Compound & Symmetry & Case & Functional & Remark & Result \\
\hline
a free-standing (111) film of 5 cation layers cut from monoclinic (P21/c) Hf0.5Zr0.5O2 & - & Hf and Zr in alternate planes, with 1 NH3 taken up on each face per 49 Å² cell & PBEsol on r2SCAN+rVV10 geometries & not checked against measurements & E_surf (mean of both faces, relative to the crystal and free NH3 at 0 K) 0.86 J/m²; energy above the monoclinic bulk (space group P21/c), with NH3 referenced to the free molecule at 0 K 263.1 meV per cation; average adsorption energy E_ads per NH3 molecule, referenced to the clean slab (negative if favourable) -1.465 eV \\
O-site Cl in amorphous In-Zn mixed oxide ([In]:[Zn] = 1:2) & - & at an O site originally bonded to Zn at 1.87 Å, Zn at 1.89 Å, In at 2.13 Å, Fermi level at the conduction band minimum, against ½Cl2 and ½O2 & HSE06 & a learned potential made the glass; not checked against measurements; one site in one model & formation energy at charge +1 0.66 eV \\
zinc-blende GaP & F-43m & As on Ga's site, neutral & r2SCAN & - & isotropic on-site force constant of As 8.7 eV/Å² \\
diamond cubic Si & Fd-3m & Cl_i-v_Si pair, in its lowest form at each charge & DD-r2SCAN & the spin is unsure & minimum principal component of the elastic dipole tensor, charge state +1, Fermi level at the valence band maximum (positive for expansion) 2.7 eV; middle principal elastic dipole moment at charge +1, Fermi level at VBM (sign convention: positive expands the crystal) 7.5 eV; largest elastic dipole eigenvalue at charge +1, Fermi energy at the valence-band maximum (positive if the lattice expands) 10.0 eV \\